r2SCAN on HSE06 geometries run on θ-Al2O3 [C2/m], N on O's site next to a vacancy of Al, charge -2, spin 1, on the Al site with 4 O at a mean 1.77 Å and the O site with 3 Al at a mean 1.83 Å, about Cs symmetry, nucleus: Al with 6 O at 1.81 to 2.08 Å, part of the defect, 6.33 Å from the atom with the most spin finished: ²⁷Al nuclear quadrupole coupling constant (NQCC) = -11.4 MHz, N↑ − N↓ in the atom's Voronoi cell = 0.000 electrons
HSE run on wurtzite AlN [P63mc], Ge on Al's site next to a vacancy of N, charge -1, spin 1/2, about Cs symmetry, nucleus: Al with 4 N at 1.86 to 1.90 Å, 5.27 Å from the atom with the most spin, mean of 2 alike (remark: this charge is never the stable one; the sign means little, as η is near 1) finished: ²⁷Al nuclear quadrupole coupling constant (NQCC) = 2.27 MHz, electric field gradient asymmetry parameter = 0.97